compound; case; theory; remark; Mg–V pair migration energy along [-101] (Cu sites) [eV]; Mg–V pair migration energy along [1-21] (Cu sites) [eV]
interfacial diffusion of Mg at the Cu(111)/TaN(0001) coincidence interface with Ta-terminated WC-type TaN; 4:3 supercell match, relative rotation 30°, with the strain (-0.6% and -0.6%) applied to TaN; RPBE; "the same calculation in r2SCAN missed its lab check; an idealized interface"; 0.85; 0.85